{"formula": "cubic GaAs", "sg": "F-43m, cubic", "case": "interstitial Ni at the Ga core of the Frank partial of vacancy type, Burgers vector b = 1/3⟨111⟩, dislocation line ∥ ⟨110⟩, stacking fault plane (111), most stable core found, defect spacing along the line 16.0 Å", "xc": "HSE06 on r²SCAN geometries", "remark": "not checked against measurements; includes the potential of a charged line, which depends on the cell", "(+2/+1) transition level above the bulk valence band maximum for the defect at the dislocation core [eV]": 0.17, "(+1/0) transition level above the bulk valence band maximum for the defect at the dislocation core [eV]": 0.71, "(0/-2) transition level above the bulk valence band maximum for the defect at the dislocation core [eV]": 1.13}
{"formula": "hexagonal AlN", "sg": "P6_3mc, hexagonal", "case": "interstitial O at the threading screw (c-type) dislocation, screw dislocation, b = [0001], line parallel to b, lowest-energy core configuration found, 1 defect per 10.0 Å of dislocation length", "xc": "r2SCAN meta-GGA", "remark": "not checked against measurements", "(+2/0) transition level above the bulk valence band maximum for the defect at the dislocation core [eV]": 1.43, "(0/-2) transition level above the bulk valence band maximum for the defect at the dislocation core [eV]": 2.89, "(+2/0) transition level above the bulk valence band maximum for the defect in bulk material [eV]": 1.23, "(0/-2) transition level above the bulk valence band maximum for the defect in bulk material [eV]": 2.70}